DFT results

formula	symmetry	functional	total magnetic moment per atom [μB per atom]
rhombohedral Na2InSbS4	R-3m	r²SCAN	0.00